TiMoCu (space group P4/nmm), (100) surface, 4.7 Å film by LDA => workfunction 4.00 eV
ScNi2Ge2 (space group I4/mmm), (100) surface, 3.9 Å film by PBEsol => workfunction 4.46 eV